DFT results

Formula; Functional; Trap depth of the first electron [eV]; Optical trap depth of the first electron [eV]; E_bind [eV]
lone Sn in HfO2 at Δμ(O) = −2 eV; VASP (HSE06 single points, Freysoldt); 0.770; 1.93; 0.000